{"compound": "niobium gallium nitride (Nb2GaN)", "space_group": "P6_3/mmc", "method": "PBEsol", "lattice constant a [Å]": 3.123, "unit-cell edge length c [Å]": 13.20}
{"compound": "Ga4N2PAs", "space_group": "Pmm2", "method": "r2SCAN", "lattice constant a [Å]": 3.565, "unit-cell parameter b [Å]": 7.136, "unit-cell edge length c [Å]": 5.010}
{"compound": "magnesium copper tin selenide (MgCu2SnSe4)", "space_group": "P-42m", "system": "point defect I_Se, 3.12% I-doped", "method": "r2SCAN", "lattice constant a [Å]": 5.819, "unit-cell edge length c [Å]": 5.744, "doped-site bond distance d_avg, averaged over the 4 nearest neighbours [Å]": 2.844, "change in average atomic volume [%]": 1.324}
{"compound": "D022 TiAl3", "system": "vanadium-for-Al substitution (site 2 of 2), substitution level 1/27", "method": "r2SCAN", "lattice constant a [Å]": 3.837, "unit-cell edge length c [Å]": 8.496, "doped-site bond distance d_avg, averaged over the 12 nearest neighbours [Å]": 2.774, "change in average atomic volume [%]": -0.127}
{"compound": "Hf4SSe6Te", "space_group": "Cm", "method": "r²SCAN+D3(BJ)", "lattice constant a [Å]": 14.21, "unit-cell parameter b [Å]": 3.765, "unit-cell edge length c [Å]": 13.03}
{"compound": "Ti-Nb-Sn compound TiNb2Sn", "space_group": "P4_2/mmc", "system": "point defect Ta_Nb, substitution level 1/16", "method": "r2SCAN", "lattice constant a [Å]": 5.244, "unit-cell edge length c [Å]": 5.351, "doped-site bond distance d_avg, averaged over the 14 nearest neighbours [Å]": 3.066, "change in average atomic volume [%]": -0.052}
{"compound": "HfZrTi2N4", "space_group": "P4/mmm", "method": "r2SCAN", "lattice constant a [Å]": 3.130, "unit-cell edge length c [Å]": 8.820}
{"compound": "MgCrP2O7", "space_group": "C2", "method": "HSE06", "lattice constant a [Å]": 6.661, "unit-cell parameter b [Å]": 8.345, "unit-cell edge length c [Å]": 4.548}